Simulation summary

## thallium(I) orthoborate (Tl3BO3) in P6_3/m
r²SCAN+rVV10 results
density: 8.26 g/cm³
energy above competing phases: -38 meV/atom
cohesive energy: 4.59 eV/atom

## Ac2ThNi4 in P6/mmm
r2SCAN results
density: 8.86 g/cm³
cohesive energy: 4.79 eV/atom
states at Fermi level: 0.89 per eV per atom

## CaMg2Cl6 in P-31m
r²SCAN+rVV10 results
density: 2.31 g/cm³
energy above competing phases: 27 meV/atom
cohesive energy: 3.92 eV/atom

## Cs2Ba2Te3 in I2_13
r2SCAN results
density: 4.90 g/cm³
energy above competing phases: 72 meV/atom
cohesive energy: 3.42 eV/atom

## BaCu4Se3 in R-3m
r2SCAN results
density: 6.49 g/cm³
energy above competing phases: 107 meV/atom
cohesive energy: 3.76 eV/atom

## MgHg2 in I4/mmm
PBE results
density: 10.34 g/cm³
energy above competing phases: 14 meV/atom
cohesive energy: 0.75 eV/atom
states at Fermi level: 0.28 per eV per atom

## CeBC in C2/m
r²SCAN+rVV10 results
density: 6.35 g/cm³
cohesive energy: 6.61 eV/atom
states at Fermi level: 0.678 per eV per atom

## Li2CdSe2 in P-4m2
r²SCAN+rVV10 results
density: 4.31 g/cm³
energy above competing phases: 67 meV/atom
cohesive energy: 3.07 eV/atom